Calculated properties

formula & case & theory & remark & stable charge state q at E$_F$ = E$_V$ (4H-SiC) [e] & most stable charge state when E$_F$ lies at the CBM of 4H-SiC [e] \\
\hline
Al on Si's site near the interface of nitrided SiO2 on the polar faces of 4H-SiC & 3.1 Å into the 4H-SiC from interface 1, the Si face, (0001), of 4H-SiC against nitrided SiO2 & hybrid DFT (HSE06) & one site in one model; shallow levels aren't counted & 0.00 & -1 \\